Computed values

We ran r2SCAN on Ti7V6 intermetallic in R-3m, #166 and found that its μ_0M_s is 0.25 T and its spin polarisation at the Fermi level is -30 %.

When VAu in C2/m is calculated with r2SCAN, the magnitude of m_s(V) with SOC is 1.32 Bohr magnetons.

When the potassium cerium bromide KCe2Br8 in P-1, #2 is calculated with HSE06, the highest Ce on-site moment magnitude within atom-centered spheres is 0.88 Bohr magnetons and the highest Br on-site moment magnitude within atom-centered spheres is 0.16 Bohr magnetons.

When MnGa2S4 in Pm is calculated with r2SCAN, the largest local spin moment inside an integration sphere is 4.14 Bohr magnetons.

We ran r2SCAN on Ba3Pd4Ag2 intermetallic in C2/m, #12 and found that its bare conduction-electron plasma energy E_p is 3.51 eV, its lowest principal unscreened plasma frequency is 2.42 eV, its lowest plasmon energy ħω_pl is 6.29 eV, its solar absorptance α_s (opaque) is 55 %, its visible light transmittance of a 10 nm film is 37 % and its width of the hyperbolic frequency range is 0.00 eV.

We ran r2SCAN on Sr2Zn3 intermetallic in Cmcm, #63 and found that its mean atomic volume is 27.7 Å^3/atom.

We ran r2SCAN on orthorhombic CuGeO3 in Pmma, #51 and found that its m*_e (∥ layers) is 2.7 mₑ, its m_e* (DOS) is 12 mₑ, its effective density of states for electrons at T = 300 K is 1e+21 cm⁻³, its energy difference from the first conduction band to the next with the same spin is 0.00 eV, its m_h is 4.5 mₑ and its effective hole mass in the layer plane is 4.0 mₑ.

When the zirconium aluminum telluride Zr6AlTe2 in P-62m, #189 is calculated with r2SCAN, the color coordinate L* is 79, the a* (CIELAB colour) is 4, the b* is 11 and the C* value in CIELAB color space is 12.

We ran HSE06 on the rubidium thallium neptunium oxide RbTl4Np3O12 in Im-3m, #229 and found that its calculated energy gap is 0.00 eV.

We ran r2SCAN on BaMgSn6 intermetallic in P4/mmm, #123 and found that its absorption cross section per particle volume (C_abs/V) for a small sphere immersed in water, 400 to 700 nm is 14 μm²/μm³ and its absorption cross section per particle volume (C_abs/V) for a small sphere immersed in water, 700 to 1350 nm is 3.8 μm²/μm³.

We ran r2SCAN on CrNi2Ir2 intermetallic in Immm, #71 and found that its Ni quadrupolar coupling constant C_Q (absolute value) is 9.27 MHz and its frequency of the uppermost Ni NQR line is 4.68 MHz.

We ran r²SCAN+U on the lanthanum cobalt scandium oxide La2CoScO6 in Fm-3m, #225 and found that its ΔE_f is -3.19 eV/atom.

When the lithium mercury iodide Li2HgI4 in I-42m, #121 is calculated with r²SCAN+rVV10 shifted to the HSE06 gap, the energy at which direct absorption first reaches 1 per micrometre is 3.06 eV, the calculated energy difference ΔE (absorption onset minus band gap) is 0.03 eV, the energy at which direct absorption first reaches 10 per micrometre is 3.46 eV, the optical absorption coefficient for vertical transitions at a wavelength of 589 nm is 0.00 per μm and the ideal solar conversion efficiency of a 0.5 micron thick PV cell without phonon-assisted absorption is 3.9 %.

When Ca2SnBi4 intermetallic in I4/mmm, #139 is calculated with r²SCAN+rVV10, the color coordinate L* is 88, the a* (CIELAB colour) is 0.00, the b* is 8 and the C* value in CIELAB color space is 8.

When Zr4C3P in R-3m is calculated with r2SCAN, the second-order elastic constant C11 is 386 GPa, the second-order elastic constant C12 is 104 GPa, the second-order elastic constant C13 is 112 GPa, the second-order elastic constant C33 is 376 GPa, the second-order elastic constant C44 is 159 GPa and the second-order elastic constant C14 is -14.9 GPa.

We ran r2SCAN on the silver copper iron oxide AgCuFeO4 in C2/m, #12 and found that its mean atomic spin moment of iron including its induced spin density is 3.71 Bohr magnetons.

We ran r²SCAN+U on the manganese rhodium plutonium oxide MnRhPuO6 in C2/c, #15 and found that its calculated energy gap is 0.21 eV.

We ran r²SCAN+rVV10 on Ra2NpS6 in P42/nmc and found that its m_e* (DOS) is 3.8 mₑ, its effective density of states for electrons at T = 300 K is 1.8e+20 cm⁻³, its energy difference from the first conduction band to the next with the same spin is 0.00 eV, its separation between the spin-up and spin-down conduction band minima is 0.67 eV, its m_h is 2.5 mₑ and its valence-band density-of-states effective mass is 2.7 mₑ.

When K3TmNb2O8 in P-3m1 is calculated with r2SCAN, the m_e* (DOS) is 1.9 mₑ, the effective density of states for electrons at T = 300 K is 6.5e+19 cm⁻³, the energy difference between the first and second conduction bands is 0.00 eV, the m_h is 3.9 mₑ, the valence-band density-of-states effective mass is 9.0 mₑ and the valence band effective density of states N_v at 300 K is 6.7e+20 cm⁻³.

When Ba2(O2)F6 in P-1, #2 is calculated with r2SCAN, the hole mass 26° off the (010) normal is 2.6 mₑ and the hole effective mass m_h* at 18° to the [1−1−1] axis is 42 mₑ.

We ran r2SCAN on Ti3Ru4Al intermetallic in I4/mmm, #139 and found that its absorption cross section per particle volume (C_abs/V) for a small sphere immersed in water, 400 to 700 nm is 6.4 μm²/μm³ and its absorption cross section per particle volume (C_abs/V) for a small sphere immersed in water, 700 to 1350 nm is 3.0 μm²/μm³.

When Hf3ZrRh2 intermetallic in P4/mmm, #123 is calculated with r2SCAN, the interband ε_2 at 0.5 eV is 80, the interband ε_2 at 0.75 eV is 62, the interband ε_2 at 1 eV is 40, the interband ε_2 at 1.25 eV is 36, the interband ε_2 at 1.5 eV is 32 and the interband ε_2 at 2 eV is 18.

We ran r2SCAN on Sc2PtSi in P21/m and found that its second-order elastic constant C11 is 208 GPa, its second-order elastic constant C12 is 89.4 GPa, its second-order elastic constant C13 is 67.7 GPa, its second-order elastic constant C22 is 193 GPa, its second-order elastic constant C23 is 102 GPa and its second-order elastic constant C33 is 133 GPa.

We ran r²SCAN + spin-orbit coupling on Fe2Ni9Ir intermetallic in P4/mmm, #123 and found that its magnetic anisotropy constant K is -3.96 MJ/m³, its magnetic anisotropy energy (MAE) is -0.30 meV per magnetic atom and its spin magnetization μ₀M is 1.22 T.